DFT results

compound & space group & functional & result \\
\hline
Ag2MnInSe4 & I-4 & r²SCAN+rVV10 & EFG V_zz (Mn) -0.17 ×10²¹ V/m²; (V_xx − V_yy)/V_zz at the Mn site 0.00; absolute value of the nuclear quadrupole coupling constant of manganese 1.35 MHz; highest nuclear quadrupole resonance frequency of manganese 0.405 MHz; EFG V_zz (In) -0.49 ×10²¹ V/m²; (V_xx − V_yy)/V_zz at the In site 0.00 \\
MgSn3Cl8 & C222 & r²SCAN+rVV10 & EFG V_zz (Mg) 0.059 ×10²¹ V/m²; (V_xx − V_yy)/V_zz at the Mg site 0.49; absolute value of the nuclear quadrupole coupling constant of magnesium 0.284 MHz; highest nuclear quadrupole resonance frequency of magnesium 0.082 MHz \\
Sc3Cr2Mn7 & C2 & r²SCAN & EFG V_zz (Cr) -2.42 ×10²¹ V/m²; (V_xx − V_yy)/V_zz at the Cr site 0.95; absolute value of the nuclear quadrupole coupling constant of chromium 8.79 MHz; highest nuclear quadrupole resonance frequency of chromium 5.02 MHz \\
Hf3TaNi12 & P4/mmm & r²SCAN & EFG V_zz (Ta) 7.33 ×10²¹ V/m²; (V_xx − V_yy)/V_zz at the Ta site 0.00; absolute value of the nuclear quadrupole coupling constant of tantalum 562 MHz; highest nuclear quadrupole resonance frequency of tantalum 120 MHz \\